Calculated properties

WC-type ZrSe by r2SCAN+rVV10, with independent particles -> film extinction coefficient at 365 nm 1.98, Re(ñ) of the film at 365 nm 2.52